Computed values

AlMnSm3S7 (space group #173) by DFT (r2SCAN) => Al NQCC (absolute value) 0.977 MHz, Al NQR frequency ν_NQR (highest line) 0.293 MHz
CsCoMnCl6 (space group C2) by r²SCAN+U+rVV10 => Co NQCC (absolute value) 87.0 MHz, Co NQR frequency ν_NQR (highest line) 18.5 MHz, electric field gradient Vzz at Mn 4.91 ×10²¹ V/m², Mn-site field-gradient asymmetry parameter 0.04, Mn NQCC (absolute value) 39.2 MHz, Mn NQR frequency ν_NQR (highest line) 11.8 MHz
BaAu2GaGe (space group I-4m2) by DFT (r2SCAN) => Ga NQCC (absolute value) 15.6 MHz, Ga NQR frequency ν_NQR (highest line) 7.79 MHz, electric field gradient Vzz at Ge -6.56 ×10²¹ V/m², Ge-site field-gradient asymmetry parameter 0.00, Ge NQCC (absolute value) 31.1 MHz, Ge NQR frequency ν_NQR (highest line) 5.18 MHz
CaGeP (space group #129) by DFT (r2SCAN) => Ge NQCC (absolute value) 75.5 MHz, Ge NQR frequency ν_NQR (highest line) 12.6 MHz, electric field gradient Vzz at P 6.24 ×10²¹ V/m², P-site field-gradient asymmetry parameter 0.00